When ScSbO4 (P2/c) is calculated with r2SCAN, the largest eigenvalue of κ_lat (r2SCAN, phonon BTE, T = 300 K) is 18.06 W m-1 K-1 and the lattice heat conductivity over linear thermal expansivity (λ_lat/α) at 300 K with the r2SCAN functional is 3.54 MW/m.
We ran r2SCAN on AlNa2KF6 (R3) (remark: without LO-TO splitting) and found that its highest-frequency Γ mode without LO–TO splitting is 588 cm^-1.
We ran r2SCAN on Na3P (Pmmn) and found that its total magnetic moment per atom is 0.0 μB per atom.
When a (121) slab of Li5SiSb4 (P4/m) is calculated with r2SCAN, the surface energy γ is 0.4 J/m².
We ran r2SCAN+U on CuAg2O4 (P-1) and found that its average volume per atom is 13 Å³ per atom.
We ran r2SCAN on Al4Pd (Ccce) and found that its average volume per atom is 17 Å³ per atom.
When a (100) slab of Fe2Ca2N3 (C2/m) is calculated with r2SCAN, the surface energy γ is 0.9 J/m².
When a (01-12) slab of Be3LiNOF8 (R3) is calculated with r2SCAN+rVV10 (remark: perhaps lowered by a distortion), the surface energy γ is 0.3 J/m².
We ran optB86b-vdW on InTl2 (Immm) and found that its total magnetic moment per atom is 0.0 μB per atom.
We ran r2SCAN+rVV10 with independent particles and HSE06's gap on LiVS2 (P63/mmc) and found that its IPA optical dielectric constant is 11.43 and its abs. coeff. (589 nm) is 35.81 per μm.
We ran r2SCAN+rVV10 on AuAg2K2 (Immm) and found that its crystal density is 5.97 g cm⁻³, its E_hull (compound itself excluded from the hull) is 38 meV per atom, its cohesive energy (E_coh) is 2.48 eV/atom and its total density of states (TDOS) at EF is 0.23 per eV per atom.
We ran Boltzmann equation in PET-MAD, on a structure that the potential relaxed and DFT didn't on AlZnON (R3m) (temperature: 300, grain: 20) and found that its orientationally averaged lattice thermal conductivity κ_lat with grain-boundary scattering (d = 20 nm, T = 300 K, ML potential, BTE) is 13.77 W m-1 K-1.